{"compound": "P-for-Si substitution in the near-interface region of SiO2 on polar-oriented 4H-SiC", "system": "2.3 Å into the amorphous SiO2 from interface 2, the C face, (000-1), of 4H-SiC against SiO2, at a site bonded to 1 C + 3 O", "method": "r²SCAN", "remark": "one site in one model; one charge is only metastable; its depth differs with its charge; the same calculation in HSE06 missed its lab check", "thermodynamic transition level ε(+1/0) relative to the 4H-SiC valence band maximum [eV]": 3.53, "thermodynamic transition level ε(+1/-1) relative to the 4H-SiC valence band maximum [eV]": 2.69}